First-principles data

At the r2SCAN+U level, ZnMnO2 (Pmc21) shows an E_form of -1.8 eV/atom.
According to r²SCAN, CoRu2Ga3Ge2 (P-1) has a total magnetic moment per atom of 0.0 μB per atom.
At the r2SCAN+rVV10 level, CsAgAu2S2 (C2/m) shows an E_form of -0.5 eV/atom.
According to a calculation of effective masses (r2SCAN on HSE06's structure, without spin-orbit coupling), ordered Ag2Se0.5S0.5 (Amm2) has a smallest principal effective mass of holes of 0.25 m0, a largest principal effective mass of holes of 1.86 m0, a splitting between the top two valence bands at the VBM of 0.41 eV, a smallest vertical gap to the next band up among states near the conduction band edge of 0.22 eV, a minimum VB1–VB2 splitting over states near the VBM of 0.16 eV and a mean m* of the heavier charge carrier (r²SCAN) of 0.55 m0.